DFT results

Calculations on the reaction C4H12NSi* + H2 → C4H13NSi + H* at a full inhibitor layer of bis(dimethylamino)dimethylsilane (bound by SiMe2(NMe2)2 + H* → SiC4H12N* + C2H7N; 2.1 per nm²) on amorphous SiO₂ with 4.1 OH/nm² (1.45 nm² cell) with rev-vdW-DF2//r2SCAN+rVV10 (remark: r2SCAN+rVV10 missed its lab check on layers' densities and losses; one patch of a glass that a learned potential made; the slab has a lower form) yield an activation barrier (from the adsorbed state) of 2.44 eV, a transition-state energy (relative to the separated reactants) of 2.37 eV, a reaction energy (from the separated reactants to the adsorbed products) of 0.95 eV, a reaction energy (from the separated reactants to the separated products) of 1.59 eV and a desorption energy of the gaseous product of 0.63 eV.